Calculated properties

Within GGA-PBEsol, orthorhombic Ag₂AuSb₃ (Fmm2, No. 42) is found to have a ΔHf of 0.1 eV atom⁻¹.
antiperovskite CSc₃Tl was studied in PET-OMat-S (machine-learned potential), where its ΔHf equals -0.6 eV atom⁻¹.
Within GGA-PBEsol, trigonal CdHgS₂ (P3m1, No. 156) is found to have a ΔHf of -0.4 eV atom⁻¹.
Within MACE-MPA-0 (machine-learned potential), hexagonal O₃SnZn₂ (P6₃mc, No. 186) is found to have a ΔHf of -1.4 eV atom⁻¹.
Within GGA-PBE, ZrSiC2 (P63mc) is found to have a ΔHf of 0.0 eV atom⁻¹.
tetragonal KLaO₆Zr₂ (I4̄2m, No. 121) was studied in r²SCAN, where its ΔHf equals -3.5 eV atom⁻¹.
Within GGA-PBEsol, monoclinic Ge₄Ni₂PdPt (Pm, No. 6) is found to have a ΔHf of -0.4 eV atom⁻¹.
cubic AgRe (Pm3̄m, No. 221) was studied in PET-OMat-S (machine-learned potential), where its ΔHf equals 1.2 eV atom⁻¹.
orthorhombic lanthanum monosilicide (Cmcm, No. 63) was studied in r2SCAN+D4 (remark: doubtful: it includes the strain energy of another functional's geometry), where its ΔHf equals -0.8 eV atom⁻¹. In the lab, LaSi (Pnma) shows a formation enthalpy of -130 kJ/mol, or -0.65 eV/atom (298 K).
Within GGA-PBE, orthorhombic GeSb₂SeTe₃ (Imm2, No. 44) is found to have a ΔHf of -0.1 eV atom⁻¹.
Within AM05, monoclinic GaN₈Sc₃Y₄ (P2/m, No. 10) (remark: doubtful: it includes the strain energy of another functional's geometry) is found to have a ΔHf of -1.8 eV atom⁻¹.
Within GGA-PBE, orthorhombic CoCu₄Ni₂ (Imm2, No. 44) is found to have a ΔHf of 0.1 eV atom⁻¹.
orthorhombic Au₁₀BaLa (Pmmm, No. 47) was studied in r²SCAN (remark: doubtful: it includes the strain energy of another functional's geometry), where its ΔHf equals -0.4 eV atom⁻¹.
B19 IrW (Pmma, No. 51) was studied in GGA-PBE, where its ΔHf equals -0.3 eV atom⁻¹.
Within SCAN, monoclinic Hf₄S₅Se₂Te (Cm, No. 8) (remark: doubtful: it includes the strain energy of another functional's geometry) is found to have a ΔHf of -1.6 eV atom⁻¹.
Within GGA-PBE, tetragonal FeNiSiV (I4̄m2, No. 119) is found to have a ΔHf of -0.4 eV atom⁻¹.
Within LDA, rhombohedral C₃Sn₂ (R3m, No. 160) is found to have a ΔHf of 1.4 eV atom⁻¹.
Tb4Fe7Sn6 (Im-3m) was studied in GGA-PBE, where its ΔHf equals -0.2 eV atom⁻¹.
monoclinic CoLi₇Mn₄O₁₂ (C2, No. 5) was studied in r²SCAN (remark: not the ground state), where its ΔHf equals -2.2 eV atom⁻¹.
orthorhombic Al₄CuPt (Cmmm, No. 65) was studied in PET-OMat-S (machine-learned potential), where its ΔHf equals -0.3 eV atom⁻¹.
Within MACE-MPA-0 (machine-learned potential), Sn2N (I41/amd) (remark: doubtful: it relaxed to a cell whose proportions differ from the given one's by over 8%) is found to have a ΔHf of 0.4 eV atom⁻¹.
Within revTPSS, Pd6Si2Ge (P3) (remark: doubtful: it includes the strain energy of another functional's geometry) is found to have a ΔHf of -0.7 eV atom⁻¹.
tetragonal Co₅NiRu₂ (P4/mmm, No. 123) was studied in PET-OMat-S (machine-learned potential), where its ΔHf equals 0.1 eV atom⁻¹.
Within rev-vdW-DF2, trigonal C₂Ge₂PbSi₃ (P3m1, No. 156) is found to have a ΔHf of 0.2 eV atom⁻¹.